DFT results

When nickel trialuminide (#63) is calculated with r2SCAN, the mean atomic volume is 14.4 Å3/atom.
We ran r2SCAN on Ta<sub>5</sub>GeC<sub>4</sub> (#187) and found that its density is 13.88 g/cm3, its E<sub>hull</sub> (compound itself excluded from the hull) is 41 meV atom⁻¹, its cohesive energy per atom is 8.01 eV per atom and its total DOS at the Fermi energy is 0.32 per eV per atom.